Calculated properties

formula	space group	functional	remark	total magnetic moment per atom [μB per atom]
KBeP	P-6m2	r²SCAN	-	0.00
orthorhombic silver indium diselenide	-	r2SCAN+rVV10	-	0.00
Sc6Zr2Fe	I4/mmm	GGA-PBEsol	-	0.00
RuSn2	Fm-3m	r²SCAN	-	0.00
LuNiAl4	Cmcm	GGA-PBE	-	0.00
FeCr3S6	P31m	r²SCAN	the magnetic order is undecided	0.40
Tl2NiCoCl6	P4/mmm	r2SCAN+U+rVV10	-	0.00
Lu2MgS4	Fd-3m	r2SCAN+rVV10	-	0.00